First-principles data

We ran HSE06 on NaTl₂BiF₆ in Fm3̄m, #225 and found that its calculated band gap is 4.99 eV. We ran r2SCAN on RbPtTe in P6₃/mmc, #194 and found that its calculated band gap is 0.00 eV. When Y₅Ni₂Te₂ in Cmcm, #63 is calculated with PBE, the calculated band gap is 0.00 eV. We ran HSE06 on MgI₂ (magnesium iodide) in R3̄m, #166 and found that its calculated band gap is 4.34 eV. When TlSbAs₂O₆ in P3̄m1, #164 is calculated with HSE06, the calculated band gap is 3.17 eV. We ran HSE06 on FeTcO₃ in Pna2₁, #33 and found that its calculated band gap is 1.73 eV. We ran HSE06 on RbCuF4 in I4/mcm and found that its calculated band gap is 3.43 eV. When P4N2H4S4 in P1 is calculated with HSE06, the calculated band gap is 3.19 eV. We ran HSE06 on BiCl3 in P-1 and found that its calculated band gap is 4.08 eV. We ran r2SCAN on Mn5FeSi2 in P-4m2 and found that its calculated band gap is 0.00 eV. When SrAgP in P6₃/mmc, #194 is calculated with HSE06, the calculated band gap is 0.89 eV. We ran r2SCAN+rVV10 on Ta₁₃Re₃PdSe₂ in I4mm, #107 (spin-restricted) and found that its calculated band gap is 0.00 eV. When Cr2ThO4 in I41/a is calculated with HSE06, the calculated band gap is 3.33 eV. When ordered K₀.₈Na₀.₂AlTe₂ in I4/m, #87 is calculated with HSEsol, the calculated band gap is 2.32 eV. We ran HSE06 on ordered Mg₀.₇₅Cd₀.₂₅S in P6₃mc, #186 and found that its calculated band gap is 3.83 eV. We ran r2SCAN on Ba₃Fe₂TiO₉ in P3m1, #156 and found that its calculated band gap is 0.67 eV. We ran HSE06 on Zr2NiAs2 in P63/mmc and found that its calculated band gap is 0.00 eV. We ran r2SCAN on chalcopyrite TlAgSe₂ and found that its calculated band gap is 0.00 eV. Experiment gives TlAgSe2 (phase not stated) a band gap of 0.72 eV. When SrBiCuOSe₂ in P2₁/m, #11 is calculated with HSE06, the calculated band gap is 1.93 eV. When ThPtGe in P6₃mc, #186 is calculated with HSE06, the calculated band gap is 0.00 eV. When Li₆O(PO₄)Cl in F4̄3m, #216 is calculated with HSE06, the calculated band gap is 7.29 eV. When RbOsCl₆ in P4/nmm, #129 is calculated with r2SCAN+rVV10, the calculated band gap is 1.19 eV. When CsH in Ibam is calculated with HSE06, the calculated band gap is 3.25 eV. In the lab, CsH (Fm-3m) shows a band gap of 4.4 eV (at zero pressure). We ran PBE0 on KPF6 in F-43m and found that its calculated band gap is 10.58 eV.